DFT results

| compound | case | functional | remark | quadrupole interaction constant C_Q of the ⁷¹Ga nucleus [MHz] |
|---|---|---|---|---|
| low-density non-crystalline InGaZnO<sub>4</sub> (mass density 5.53 g/cm³) | Ga atom (bonded to 4 O at 1.82 to 1.87 Å) (the highest in coupling of 3 such), melt-quench model no. 1, without defects | HSE06 on r2SCAN geometries | such values missed their lab check; a learned potential made the glass | 17.6 |